Calculated properties

With r2SCAN+rVV10, we obtain for initially bare TiN(100), after adsorbing 5.6 Cl per nm² (0.71 nm² cell) (remark: from a provisional projection) a mean Cl-Ti ICOHP for added Cl bonded to 1 Ti of -4.84 eV and a mean ICOBI per Cl–Ti bond, added Cl with 1 Ti neighbors of 0.97.